First-principles data

| crystal | symmetry | theory | mean Bader charge (Ba) [e] | mean Bader charge (Au) [e] | mean Bader charge (Ge) [e] |
|---|---|---|---|---|---|
| Ba2Au7Ge | P-4m2 | r2SCAN | 1.42 | -0.43 | 0.14 |